DFT results

- monoclinic CuNbTe2(001) surface [P21/m], t_film = 6.9 Å: HISS work function 4.54 eV
- tetragonal Co2Nb2Rh(100) surface [P4/mbm], t_film = 6.7 Å: GGA-PBEsol work function 4.15 eV
- Ca6GaAl, (100) film, about 13 Å thick ({110} on the underlying tetragonal axes), with Cd for the outermost Al: HSE work function 2.93 eV
- tetragonal Al4LaSc5(101) surface [P4/mmm], t_film = 13.2 Å: rev-vdW-DF2 work function 3.63 eV
- tetragonal Fe8Ga(110) surface [I4/mmm], t_film = 11.9 Å: r²SCAN work function 4.76 eV
- tetragonal AuTa(110) surface [P4/mmm], t_film = 12.2 Å: rMS-RPBEl work function 4.23 eV
- rhombohedral NiTe (nickel monotelluride) [R3m], 2D sheet, 2 ML: mBEEF work function 4.96 eV
- beta-LiSn [I41/amd], (001) surface, 4.3 Å film: optPBE-vdW work function 4.08 eV
- tetragonal AlCaGaZn2(100) surface [I-4m2], t_film = 8.1 Å: r²SCAN (remark: doubtful) work function 3.90 eV
- LaCu3P2 [C2/m], (100) surface, 6.6 Å film: HSE work function 3.13 eV
- Pd4Cu3Ga2, (10-10) film, about 7 Å thick (on the ordered crystal's own axes), with Ag for the outermost Cu: r²SCAN work function 4.42 eV
- Se8SnTaZr2, neutral V_{Se} (site 4 of 8) in a sheet, simulation box of 36 atoms: r²SCAN work function 5.21 eV